Computed values

Compound; Symmetry; Case; Theory; Remark; Mean electron effective mass [m_e]; measured
monoclinic ordered Cd0.25Zn0.75Te; No. 8; -2.25% equibiaxial strain in (001); RPBE; -; 0.08; -
monoclinic ordered InGa0.5Al0.5O3; No. 8; -; DFT-PBE; -; 0.22; -
tetragonal Pb2CuTeO6; No. 87; -; r²SCAN+rVV10; -; 1.45; -
trigonal ordered In0.75Ga0.25Se0.5S0.5; No. 156; -; DFT-r2SCAN; -; 0.15; -
orthorhombic Cs2Se3; No. 36; -; DFT (LDA); -; 0.47; -
orthorhombic CuSe2NbO7; No. 63; -; r²SCAN+D3(BJ); -; 1.17; -
cubic cadmium indium selenide (CdIn2Se4); No. 227; fixed CdIn2S4 cell; DFT-PBE; -; 0.07; unstrained CdIn2Se4 (α, P-42m): electron mass = 0.15 m_e (300 K, thermoelectric power)
TiO2-II; Pbcn; -2% uniaxial strain along [010]; GFN1-xTB (tight binding); doubtful; 3.43; unstrained TiO2 (anatase, I41/amd): electron mass = 1 m_e (approximate)